Calculations on ZrCoZnIn (F4̄3m) with LDA yield a density of states within about 0.2 eV of the Fermi level of 0.428 states/eV per atom and a mean Fermi velocity of 1.904 10⁵ m/s.
With LDA, we obtain for ZrCdGa2 (P4/mmm) (at 1.5 GPa) a density of states within about 0.2 eV of the Fermi level of 0.280 states/eV per atom and a mean Fermi velocity of 7.900 10⁵ m/s.
With PBEsol, we obtain for In3GaAlSb5 (R3m) a density of states within about 0.2 eV of the Fermi level of 0.038 states/eV per atom, a shear modulus (Hill average) of 23.16 GPa, a Young's modulus (Hill average) of 59.53 GPa, an elastic constant C11 of 80.09 GPa, an elastic constant C12 of 31.01 GPa and an elastic constant C13 of 26.06 GPa.
Calculations on YHfAs (P4/nmm) with SCAN yield a density of states within about 0.2 eV of the Fermi level of 0.745 states/eV per atom.
With LDA, we obtain for VIr (P2₁/m) (remark: doubtful) a density of states within about 0.2 eV of the Fermi level of 1.326 states/eV per atom and a mean Fermi velocity of 2.873 10⁵ m/s.
With MS-B86bl, we obtain for MoNi (P4/mmm) a density of states within about 0.2 eV of the Fermi level of 1.104 states/eV per atom, a mean Fermi velocity of 3.847 10⁵ m/s, a Drude plasma energy (mean over directions) of 6.824 eV, a Drude plasma energy (in the basal plane) of 7.320 eV, a Drude plasma energy (along c) of 5.706 eV and a resistivity times mean free path, ρλ (mean over directions) of 5.615 10⁻¹⁶ Ω m².
With LDA, we obtain for Zr₆Si₂P (P6̄2m) (keeping the Zr₆Al₂P lattice) a density of states within about 0.2 eV of the Fermi level of 0.457 states/eV per atom.
Calculations on LuNiCuZn (R3m) with PBEsol yield a density of states within about 0.2 eV of the Fermi level of 0.517 states/eV per atom, a mean Fermi velocity of 5.706 10⁵ m/s, a shear modulus (Hill average) of 40.37 GPa, a Young's modulus (Hill average) of 106.1 GPa, an elastic constant C11 of 192.0 GPa and an elastic constant C12 of 90.71 GPa.
With r2SCAN, we obtain for ZrSi2 (Cmcm) (at 3 GPa) a density of states within about 0.2 eV of the Fermi level of 0.217 states/eV per atom.
With TM, we obtain for ReFe₄ (I4/mmm) a density of states within about 0.2 eV of the Fermi level of 0.647 states/eV per atom, a spin polarisation near the Fermi level of 4.34 % and a largest spin moment on one atom of 2.453 μB.
With r2SCAN, we obtain for InFeNAs (R3m) (remark: doubtful) a density of states within about 0.2 eV of the Fermi level of 0.422 states/eV per atom, a spin polarisation near the Fermi level of -5.28 % and a largest spin moment on one atom of 2.596 μB.
With BLYP, we obtain for TaNb₆Pd (Pm3̄) a density of states within about 0.2 eV of the Fermi level of 1.499 states/eV per atom.
With HSE06, we obtain for Pb₃Ge₅ (Amm2) (+2.25% (010) biaxial strain, out-of-plane dimension fixed) a density of states within about 0.2 eV of the Fermi level of 0.150 states/eV per atom, an energy relative to the unstrained cell of 9.357 meV/atom and a mean in-plane stress, positive in tension of 2.186 GPa.
With AM05, we obtain for Sc₂CrAuC (P4/mmm) (under 4 GPa pressure) a density of states within about 0.2 eV of the Fermi level of 0.662 states/eV per atom and a spin polarisation near the Fermi level of 5.56 %.
Calculations on HfTiGaC (P3̄m1) with AM05 yield a density of states within about 0.2 eV of the Fermi level of 0.322 states/eV per atom.
Calculations on ReWS₃Se (P3m1) with r²SCAN+D3(BJ) yield a density of states within about 0.2 eV of the Fermi level of 0.474 states/eV per atom.